Formula  System  Method  Remark  Result
α-cristobalite SiO2(101) at a hydroxyl coverage of 4.9 nm⁻² (one OH per silanol Si)  reaction O-SiH3* + AcOH → O-SiH2(OAc)* + H2 (co-reactant's ligand exchange; following O-H* + SiH3(NiPr2) → O-SiH3* + HNiPr2; the grafted Si is bonded to one O of the surface), lateral cell size 1.63 nm²  transition-state theory on r²SCAN+rVV10  this method missed its lab check on barriers  log_10 k(300 °C) for barrier crossing by the adsorbed reactant (k in s⁻¹) 2.9; log_10 k(400 °C) for barrier crossing by the adsorbed reactant (k in s⁻¹) 4.1
H-terminated Ge(111) with one H per top-layer Ge atom  reaction Ge-H* + AlMe3 → Ge-AlMe2* + CH4 (ligand exchange on a hydrogen-ended surface), lateral cell area of 1.25 nm²  transition-state theory on ωB97M-V//r²SCAN+rVV10  not checked against measurements  base-10 logarithm of the rate constant (s⁻¹) at 300 °C, with the adsorbed state as the initial state 1.8; base-10 logarithm of the rate constant (s⁻¹) at 400 °C, with the adsorbed state as the initial state 3.3